Computed values

Compound; Symmetry; Case; Method; Remark; Result
NbWTe₄; P6̄m2; neutral Te vacancy (V_Te) (next to 3 W), 24-atom cell; rev-vdW-DF2; doubtful; density of states within about 0.4 eV of the Fermi level 0.564 states/eV per atom
TiSn₂S₆; C2/m; ultrathin sheet, 2 layers; GGA-PBEsol; -; computed smallest direct gap 0.870 eV
Hf₃SeS₅; P31m; -; PET-OMAD-S+D3(BJ) (machine-learned potential); -; "elastic constant C44 20.15 GPa; Poisson's ratio (Hill average) 0.215"
TaWN₂; Pmm2; neutral H at an interstitial site (Hᵢ), 24-atom cell, from the pure elements; r²SCAN; -; formation energy 1.56 eV